Mn2B (dimanganese boride) (I4/mcm) was studied in r²SCAN, where its unit-cell parameter a equals 5.021 Å and its c-axis lattice parameter equals 4.070 Å. In experiments on it, a = 5.149, c = 4.209 Å (tetragonal).